First-principles data

Within LDA, a (001)-oriented orthorhombic CaGeO<sub>3</sub> perovskite surface (thickness t = 7.9 Å) is found to have a calculated electronic band gap of 1.64 eV.
A Zr<sub>Ti</sub><sup>0</sup> center in a sheet of ordered Zr<sub>0.25</sub>Ti<sub>0.75</sub>Te<sub>2</sub> (36-atom cell, chemical potentials of the pure elements) was studied in HSE (remark: doubtful: it includes the strain energy of another functional's geometry), where its ΔE<sub>f</sub> equals -0.66 eV.